Formula; Space group; System; Theory; Remark; Result; experiment
SbSe; No. 12; -; r2SCAN+rVV10; -; calculated band gap 0.00 eV; -
TaW2SnS8; Cm; sheet, 2 layers; mBEEF; -; density of states within about 0.2 eV of the Fermi level 0.291 states/eV per atom; -
MnWO4; No. 63; V_O^× center (3-fold site), supercell of 36 atoms; r2SCAN+rVV10; not the ground state; "net spin moment of the cell 30 μB; largest spin moment on one atom 4.317 μB"; -
Sr2FeAuO6; R-3; -; MACE-MPA-0 (machine-learned potential); not the ground state; "shear modulus (Hill average) 30.81 GPa; Young's modulus (Hill average) 85.58 GPa; elastic constant C11 187.2 GPa; elastic constant C12 126.4 GPa; elastic constant C13 83.88 GPa; elastic constant C33 195.8 GPa"; -
MgPbSe2; No. 12; Br_Se center (next to 3 Mg and 3 Pb), site fraction 1/16; GGA-PBEsol; doubtful: it relaxed to a cell whose proportions differ from the given one's by over 8%; substitution energy 0.14 eV; -
TaS2; No. 166; Sn_Ta center, site fraction 1/8; r2SCAN+rVV10; -; density of states within about 0.4 eV of the Fermi level 0.455 states/eV per atom; -
La2NiS; Cmcm; (001) surface, 6.2 Å film; HSE; -; work function 2.79 eV; -
ordered Cd0.2Zn0.8S0.6Se0.4; No. 119; -; Stillinger-Weber (force field); without LO-TO splitting; highest zone-center phonon 454 cm-1; -
InTaOBr4; C2; -; r2SCAN+rVV10; doubtful: it includes the strain energy of another functional's geometry; formation energy -1.58 eV/atom; -
CaPtGa2; -; (010)-oriented film, with a thickness of about 10 Å; HISS; -; calculated band gap 0.00 eV; -
Ti2NbCo6Al3; No. 25; Ta_Ti center (next to 4 Al and 8 Co), site fraction 1/8; BLYP; doubtful: it includes the strain energy of another functional's geometry; substitution energy 0.92 eV; -
SrSiO3; No. 166; -; SevenNet-l3i5+D3(BJ) (machine-learned potential); -; "shear modulus (Hill average) 91.83 GPa; Young's modulus (Hill average) 222.6 GPa; elastic constant C11 263.5 GPa; elastic constant C12 75.43 GPa; elastic constant C13 24.58 GPa; elastic constant C33 388.6 GPa"; -
Rh3CuAl4; No. 47; -; r²SCAN; -; "lattice constant a 2.951 Å; lattice constant b 4.217 Å; lattice constant c 8.474 Å"; -
TaW; No. 146; -; vdW-DF-cx; -; density of states within about 0.4 eV of the Fermi level 0.912 states/eV per atom; -
TiIn3; No. 139; (100)-oriented surface, 4.2 Å thick film; HISS; doubtful: it includes the strain energy of another functional's geometry; surface energy 1.11 J/m2; -
La2Sn2O7; Fd-3m; Ti substituting for La, 1 in 8; EV93; -; "calculated widest gap near the Fermi level 2.910 eV; calculated gap between filled and empty levels 0.335 eV"; undoped La2Sn2O7 (pyrochlore, Fd-3m): band gap = 4.5 eV